Simulation summary

HfS2 (P-3m1) with P on 1.04% of the S sites (3.1×10²⁰ cm⁻³), bulk layered crystal, periodic array of neutral dopants, at the undoped r2SCAN+rVV10 lattice, site symmetry 3m / r2SCAN+rVV10 (remark: not checked against measurements) / average P nearest-neighbor distance 2.572 angstrom / P displacement from the substitutional site 0.05 angstrom / magnetic moment per dopant atom 1 μB / mean undoped-host bond length at the substitution site 2.539 angstrom